First-principles data

Task: estimate the r2SCAN+rVV10 result for EtSH adsorbed on 4H-SiC(0001), with one OH on each top Si atom (coverage 1.02 per nm², intact) (remark: an idealized termination).
Answer: minimum H-bond length, surface O-H···S (H···acceptor distance) 2.52 Å

Q: What does ωB97M-V/SMD//B3LYP-D4 give for the second intermediate in the aqueous cleavage of the Si-C bond of Si(OH)3-C(SiH3)3 (a cluster model of SiC or SiCO) by HF2⁻ (3 further explicit waters, etchant at 1 mol/L, associative path; at this point: with the bond broken and a new group on the center)?
A: The IAO partial charge of the central Si is 2.00 e, the q_IAO(leaving C) is -1.52 e and the Wiberg bond order (WBO) of the new silicon–fluorine bond is 0.61.

Task: estimate the rev-vdW-DF2 result for CCHCHC/Ru(0001).
Answer: smallest bond length between C of the adsorbate and Ru of the surface 2.01 Å, longest C–C bond in the adsorbed species 1.47 Å and r(C–H) within the adsorbate 1.09 Å

Task: estimate the B2GP-PLYP-D3(BJ)//ωB97X-D3(BJ) result for the gas-phase dissociative electron attachment e⁻ + PdCp(allyl) → Pd(allyl) + Cp⁻ (remark: not checked against measurements).
Answer: thermochemical onset at 0 K 1.63 eV

Q: What does PBE0-D3(BJ)//ωB97X-D3(BJ) give for gaseous MnI(CO)3 (name: tricarbonyliodomanganese) (remark: a ground state's spin is unsure)?
A: The ΔEel (quintet − singlet) is 0.18 eV and the E(triplet) − E(singlet) is 0.25 eV.

Task: estimate the transition-state theory on HSE06-D3(BJ)//r2SCAN+rVV10 result for H2O adsorbed on a full inhibitor layer of butylphosphonic acid (bound by BuPO3H2 + OH* → PC4H10O3* + H2O; 3.4 per nm²) on a-TiO₂ with a surface OH coverage of 4.1 per nm² (1.46 nm² supercell) (remark: r2SCAN+rVV10 missed its lab check on layers' densities and losses; one patch of a glass that a learned potential made).
Answer: activation energy of non-dissociative desorption at 250 °C (Arrhenius) 0.50 eV, decadic logarithm of the molecular desorption rate constant in s⁻¹ at 150 °C 10.0, decadic logarithm of the molecular desorption rate constant in s⁻¹ at 250 °C 11.1, decadic logarithm of the molecular desorption rate constant in s⁻¹ at 350 °C 11.9 and decadic logarithm of the molecular desorption rate constant in s⁻¹ at 450 °C 12.4

Q: What does HISS give for a-InGaZnO (In:Ga:Zn = 2:1:2) with one O atom replaced by N (O site, d(Ga–O) = 1.82, 1.85 Å and d(Zn–O) = 1.98 Å in the defect-free cell) (remark: a learned potential made the glass; not checked against measurements, and a related check on crystals missed; one site in one model)?
A: The (1-/1+) defect level below the bottom of the conduction band is 1.03 eV and the (1-/1+) defect level above the top of the valence band is 2.11 eV.

Task: estimate the ωB97M(2)//PBE0-D3(BJ) result for the gas-phase reaction [Y(SiH3)3]2 → 2 Y(SiH3)3 (remark: not checked against measurements).
Answer: enthalpy of dissociation at 298 K 369.0 kJ/mol

Task: estimate the rev-vdW-DF2 result for the reaction Mo((CH3)3CN)2Cl2* + Zn* → Mo((CH3)3CN)2Cl* + ZnCl* on Mo(110) (remark: this method missed its lab check).
Answer: E_act vs. separately adsorbed reactants 0.54 eV

Task: estimate the scalar-relativistic r2SCAN result for an isolated pair of neutral Te and Bi atoms (lowest electronic state found, classical scattering by the repulsive part of the potential, Te striking Bi at rest, by laboratory energy) (remark: not checked against measurements).
Answer: nuclear contribution to the stopping cross section at 161 eV 474 eV Å², nuclear contribution to the stopping cross section at 483 eV 929 eV Å², nuclear contribution to the stopping cross section at 1611 eV 1800 eV Å² and nuclear contribution to the stopping cross section at 4832 eV 3000 eV Å²

Q: What does HISS give for near-interface oxygen vacancy in a-SiO₂/a-InGaZnO₄, structural model 2 (4.2 Å deep in the a-InGaZnO₄ layer measured from interface 1, bonded to 3 Ga) (remark: one site in one model; the glass itself may hold the carrier; includes a wider rearrangement of the stack; not converged with the cell's size; a lower structure may be missing; the same calculation in HSE06 missed its lab check)?
A: The (+2/0) charge transition level above the VBM of amorphous InGaZnO₄ is 3.45 eV.

Q: What does a mean-field microkinetic model on r2SCAN+rVV10//rev-vdW-DF2 (worse than guessing on published processes) give for thermal TiSi ALD (TiCl₄ → SiH₂Cl₂) on the Si-terminated (210) face of TiSi (axis convention b < c < a) (doses: 10 Pa for 2 s then 100 Pa for 10 s, with 5 s purges) (remark: this model missed its lab check; no growth of TiSi; that may be false, as this functional puts deposition too far uphill)?
A: The net Si growth per cycle at 100 °C is 0.00 atoms/nm², the net Ti growth per cycle at 100 °C is 0.00 atoms/nm², the net Si growth per cycle at 200 °C is 0.00 atoms/nm², the net Ti growth per cycle at 200 °C is 0.00 atoms/nm², the net Si growth per cycle at 300 °C is 0.00 atoms/nm² and the net Ti growth per cycle at 300 °C is 0.00 atoms/nm².

Task: estimate the HSE06 on r2SCAN+rVV10 geometries result for Zr:HfO₂ in the non-polar Pbcn phase, 25% Zr on cation sites (zero stress, one Hf₂₄Zr₈O₆₄ special quasirandom structure (SQS)) (remark: not checked against measurements).
Answer: HOMO energy relative to the polar Pca2_1 phase, anion-aligned -0.42 eV and conduction band edge relative to that of the polar Pca21 phase, with levels aligned at the anions 0.13 eV

Task: estimate the B2GP-PLYP-D3(BJ)//ωB97X-D3(BJ) result for the reaction SiCl(OH)₂(g) → Si(OH)₂(g) + Cl(g) (remark: not checked against measurements).
Answer: 0 K bond dissociation energy 2.71 eV

Task: estimate the LAK on r2SCAN geometries result for an In atom (bonded to 5 O at 2.06 to 2.41 Å) in low-density amorphous structure of InGaZnO₄ at 5.53 grams per cubic centimetre (pristine structure from quench run 7) (remark: such values missed their lab check, which had only other elements; a learned potential made the glass).
Answer: nuclear quadrupole interaction constant C_Q(¹¹⁵In) 133 MHz

Task: estimate the HSE06 on r2SCAN geometries result for a Ga atom (neighbours O at 1.78, 1.84 and 1.88 Å; nearest metal Ga at 2.61 Å; 2.3 Å from the defect) at an O vacancy holding one H (charge 0; as H on metal; the missing O was bonded to 3 Ga; nearest metals Ga at 1.8 Å, Ga at 1.9 Å, Ga at 2.3 Å, Zn at 3.1 Å and Zn at 3.2 Å) in amorphous gallium zinc oxide with an atomic Ga:Zn ratio of 1:1 (remark: not checked against measurements; a learned potential made the glass; this method's Ga and In couplings were 30 to 70% too small in two measured radicals; the isotropic part lacks core polarization; this form is never the stable one in HSE06).
Answer: isotropic hyperfine coupling a_iso of gallium-69 689 MHz, principal hyperfine parameter Aii(⁶⁹Ga), smallest by absolute value 632 MHz, principal ⁶⁹Ga HFCC (middle in magnitude) 639 MHz and ⁶⁹Ga hyperfine tensor eigenvalue of greatest magnitude 797 MHz

Q: What does DFT-LDA give for Si-doped rutile TiO₂ (3 Si replacing Ti in 8 formula units) (one quasi-random cell, stress-free, space group C2/m, the ideal rutile cell's axes a ≤ b) (remark: the same calculation in PBEsol on the r2SCAN+rVV10 structure missed its lab check; functionals give different space groups)?
A: The aa component of the electronic dielectric tensor is 5.82, the ε∞ along b is 5.82 and the ε^∞_cc is 6.70.

Task: estimate the B3LYP-D4/C-PCM result for neutral Si–Ge bond hydrolysis in Si(GeH₃)₂F–GeH₃ (SiGe cluster model) in water (in neat water with 3 additional explicit waters, associative route) (remark: this method missed its lab check; ωB97M-V's barriers for Ge and SiGe are far above those from measured etch rates).
Answer: Gibbs free energy rise ΔG (25 °C, between the two barrier-defining points of ωB97M-V) 93.5 kJ/mol

Q: What does DD-RSH-CAM give for a substitutional Bi impurity at the Ga site in beta-gallia (C2/m, monoclinic) (4i lattice site, nearest-neighbour shell of 6 O atoms, mean separation 2.00 Å)?
A: The shortest Bi–O bond length, q = +2 is 2.03 Å, the distance of the Bi atom from the lattice site, charge +2 is 0.01 Å, the shortest Bi–O bond length, q = 0 is 2.22 Å and the distance of the Bi atom from the lattice site, charge 0 is 0.15 Å.

Q: What does r2SCAN meta-GGA give for O at the Σ7 (321)[-111] symmetric tilt grain boundary in fcc Rh (one solute atom per 0.81 nm²) (remark: not checked against measurements; the host has moments that may be an artifact)?
A: The free-surface segregation energy from an interstitial site in bulk Rh (negative if bound), solute left where the cleavage finds it is -3.20 eV.

Task: estimate the HSE06 hybrid DFT result for chromium adatom on a free-standing trigonal-prismatic (2H) WSe₂ monolayer (remark: such sites, shapes and spins missed their lab check).
Answer: total spin magnetization for charge state +1 5 μ_B, nearest-neighbor Cr–Se distance in charge state +1 2.59 Å, Cr atom height h relative to the outer atomic plane of the sheet at charge +1 1.70 Å, Bader charge of the Cr atom in charge state +1 0.81 e, total spin magnetization for charge state 0 6 μ_B and nearest-neighbor Cr–Se distance in charge state 0 2.77 Å

Task: estimate the LAK with a full core hole on r2SCAN geometries result for an O atom (neighbours Ga at 1.91 Å (which has 4 O), Zn at 2.01 Å (4 O), In at 2.26 Å (5 O), In at 2.28 Å (5 O); 2.14 Å from the defect) at an O vacancy (charge +2; the missing O was bonded to 1 In, 1 Ga and 2 Zn; nearest metals Zn at 2.0 Å, Ga at 2.1 Å, In at 2.3 Å, Zn at 2.8 Å and Zn at 3.0 Å) in amorphous multicomponent oxide with In, Ga and Zn cations in a mole ratio of 5:1:6 (remark: such values missed their lab check; a learned potential made the glass).
Answer: O K-edge XANES onset shift (same atom, with defect minus without) -0.22 eV and O K-edge NEXAFS centroid shift referenced to the same atom without the defect -0.03 eV

Q: What does a collision-limit estimate on ωB97M(2)//PBE0-D3(BJ) give for the gas-phase reaction TiF3(OH) → TiF2(OH) + F (remark: not checked against measurements)?
A: The common logarithm of an upper bound on the high-pressure-limit rate constant in s⁻¹ at 200 °C is -43.7, the common logarithm of an upper bound on the high-pressure-limit rate constant in s⁻¹ at 300 °C is -33.1 and the common logarithm of an upper bound on the high-pressure-limit rate constant in s⁻¹ at 400 °C is -25.6.

Task: estimate the ωB97X-D3(BJ) (ωB97X-V for some structures) result for the gas-phase ligand exchange Ru(acac)2(CO)2 + SiH2Cl2 → Ru(acac)Cl(CO)2 + SiH2ClOC(CH3)(CHC(CH3)(O)) (acac: acetylacetonate).
Answer: entropy of activation at 298 K and 1 bar (singlet pathway, from separated reactants) -189.9 J/(mol K) and vibrational zero-point component of Δ‡H on the singlet PES referenced to the separated reactants 0.6 kJ/mol